formula; symmetry; system; theory; remark; result
SnAl₅Ba₅; P6̄m2; relaxed using the r2SCAN functional; PBEsol + Boltzmann transport with a constant mean free path; the same calculation in r2SCAN missed its lab check; "weak-field ordinary Hall coefficient at 295 K with the magnetic field along the a axis 14.1 ×10⁻¹⁰ m³/C; ordinary Hall resistivity per unit field ρ_H/B at 295 K for weak B along c (negative for electron-like conduction) 3.86 ×10⁻¹⁰ m³/C; orientation-averaged normal Hall coefficient at 295 K (low field, negative for n-type conduction) 10.7 ×10⁻¹⁰ m³/C"
amorphous InGaZnO4 of low density (4.75 g/cm³); -; "O atom (neighbours Ga at 1.85 Å (which has 4 O), In at 2.09 Å (4 O), In at 2.39 Å (6 O); 3.19 Å from the defect) at an O vacancy (charge +1; the missing O was bonded to 3 In; nearest metals In at 2.0 Å, In at 2.3 Å, In at 2.4 Å, Ga at 3.3 Å and Ga at 3.7 Å)"; LAK on r²SCAN geometries; "a learned potential made the glass; this form is never the stable one in HSE06"; "N_s↑ − N_s↓ in the atom's PAW sphere 0.006 electrons; l = 1 projected spin population in the atom's PAW augmentation sphere 0.091 electrons"